crystal, space group, system, theory, remark, result
trigonal ordered Ba0.5Sr0.5ZnSi0.5Sn0.5(11-20), P3m1, film thickness 8.9 Å, vdW-DF2, doubtful: it includes the strain energy of another functional's geometry, surface energy 0.72 J/m2
tetragonal Ti2In, I4/mmm, "Ti-site Mn, 1-in-18 replacement", PET-OMat-S (machine-learned potential), -, substitution energy 0.49 eV